First-principles data

Task: estimate the PBE result for MoCrAl (space group I4mm, #107) (remark: doubtful).
Answer: V/N 14.2 Å³/atom